First-principles data

According to vdW-DF-cx, V3TiN2 (space group Imma, #74) has a density of states N(E) averaged over approximately EF ± 0.4 eV of 0.823 states/eV per atom. According to DFT-HSE06, Bi substituting for Ru in RuO2 (space group Pa-3) (12.5% Bi) has a density of states N(E) averaged over approximately EF ± 0.4 eV of 0.301 states/eV per atom. At the DFT (LDA) level, a neutral missing Se atom (v_Se) (next to 3 Ge) in Ge2SbSe3 (space group P-1, #2) (36-atom supercell) shows a density of states N(E) averaged over approximately EF ± 0.4 eV of 0.218 states/eV per atom. According to DFT-HSE06, Rh2YCeP2 (space group Pc, #7) has a density of states N(E) averaged over approximately EF ± 0.4 eV of 0.490 states/eV per atom and an excess enthalpy over a mechanical mixture of I41md YRhP and I41md CeRhP of 1.095 meV atom⁻¹. According to DFT-r2SCAN, a neutral missing Au atom (v_Au) (site 3 of 4) in In2AgAu9 (space group P4/mmm, #123) (24-atom supercell) has a density of states N(E) averaged over approximately EF ± 0.4 eV of 0.297 states/eV per atom. At the SG4 level, a neutral C vacancy in Hf3ZrCN3 (space group Pm-3m) (32-atom cell) shows a density of states N(E) averaged over approximately EF ± 0.4 eV of 0.319 states/eV per atom. According to DFT-HSE06, MoTiW2Se8 (space group Pmm2, #25) has a density of states N(E) averaged over approximately EF ± 0.4 eV of 0.197 states/eV per atom. At the r2SCAN+D3(BJ)-ATM level, a neutral Ti-on-Te antisite defect (Ti_Te) (site 6 of 7) in ordered Zr0.75Ti0.25Se0.25Te1.75 (space group P3m1, #156) (36-atom supercell) shows a density of states N(E) averaged over approximately EF ± 0.4 eV of 0.580 states/eV per atom. According to DFT-HSE06, a Ge dopant on a Ga site (Ge_Ga) in Sn6GaBa2 (space group Fm-3m, #225) (1-in-4 replacement) has a density of states N(E) averaged over approximately EF ± 0.4 eV of 0.427 states/eV per atom. At the DFT-HSE06 level, a neutral F interstitial (F_i) in In2IrO6 (space group Pnnm, #58) (36-atom supercell) (remark: doubtful: the run may have ended in a false, metastable or unconverged electronic or spin state) shows a density of states N(E) averaged over approximately EF ± 0.4 eV of 0.183 states/eV per atom. According to DFT (LDA), a neutral Co-on-Pt antisite defect (Co_Pt) in PtCoGe2 (space group P2_1/m, #11) (32-atom supercell) has a density of states N(E) averaged over approximately EF ± 0.4 eV of 0.399 states/eV per atom. According to MS1, a Si dopant on an Al site (Si_Al) (10-fold site) in Al5Ni (space group I4/mcm, #140) (1-in-40 replacement) has a density of states N(E) averaged over approximately EF ± 0.4 eV of 0.274 states/eV per atom. According to DFT-r2SCAN, a neutral Cd vacancy in Na6CdGe2 (space group C2/m) (36-atom cell) has a density of states N(E) averaged over approximately EF ± 0.4 eV of 0.334 states/eV per atom. According to HISS, Fe substituting for Ir in IrAg2Zn5 (space group C2/m) (1 in 4) has a density of states N(E) averaged over approximately EF ± 0.4 eV of 0.227 states/eV per atom, a spin polarisation near the Fermi level of 4.81 % and a highest spin moment of any atom of 2.983 Bohr magnetons. According to DFT-PBEsol, a Mo dopant on a vanadium site (Mo_V) in WV2B6 (space group P6/mmm, #191) (1-in-6 replacement) has a density of states N(E) averaged over approximately EF ± 0.4 eV of 0.464 states/eV per atom. At the DFT-r2SCAN level, a Fe dopant on a vanadium site (Fe_V) in VTi3HfN5 (space group R3m, #160) (1-in-4 replacement) (remark: doubtful: two programs disagree under PBEsol) shows a density of states N(E) averaged over approximately EF ± 0.4 eV of 0.421 states/eV per atom, a total magnetic moment per cell of 8.185 Bohr magnetons and a highest spin moment of any atom of 3.413 Bohr magnetons.